Simulation summary

[r²SCAN] amorphous InGaZnO4, O atom (bonded to 2 Ga and 1 Zn; 3.74 Å from the defect) at interstitial H (charge +1; as a hydroxyl; nearest metals Zn at 2.3 Å, Ga at 2.4 Å, Zn at 2.8 Å, In at 3.0 Å and Ga at 3.1 Å) (remark: such values missed their lab check; a learned potential made the glass; the structure isn't a minimum in HSE06; includes a lasting rearrangement of the glass): C_Q(¹⁷O) = 4.58 MHz, quadrupolar asymmetry = 0.40